DFT (PBE) run on ScTa (space group P4/mmm) finished: average DOS within approximately ±0.2 eV of the Fermi level = 1.306 states/eV per atom
DFT (PBEsol) run on zinc silicon nitride (space group P3m1) finished: average volume per atom = 10.5 Å3/atom
DFT (PBE) run on CaDyO₆SbSr (space group F4̄3m) finished: magnetization M = 0.50 μB/atom
HSE06@PBE run on ordered Ba₀.₅Sr₀.₅HfO₃ (space group P4/mmm), under biaxial strain of -0.75% in the (001) plane finished: calculated minimum direct band gap = 5.695 eV